We ran r²SCAN on Ca3 N8 Nb3 Ta1 (space group R3̄m, No. 166) and found that its computed energy band gap is 0.0 eV.